{"formula": "(101) face of low cristobalite (SiO2) bearing 4.9 F atoms per nm²", "case": "etch step (*O)2SiF2 + CH3F(g) → (*O)SiF3 + *OCH3 (CH3F breaking the Si-O back bond; once the site has reacted with 1 HF), cell area 1.63 nm²", "xc": "r2SCAN+rVV10", "remark": "charges from the smooth valence density", "Bader charge of the reacting Si atom at the transition state [e]": 3.29, "Bader charge of the reacting O atom at the transition state [e]": -1.50, "Bader charge of the reacting C atom at the transition state [e]": 0.01, "Bader charge of the reacting F atom at the transition state [e]": -0.77}